Simulation summary

At the vdW-DF-cx level, In₂HgSeTe₃ in #1 shows a cell volume per atom of 33.5 Å^3/atom. At the HSE06 level, CuAg₃ in #139 (remark: without LO-TO splitting) shows a maximum zone-center phonon frequency (no LO-TO splitting) of 170 cm^-1.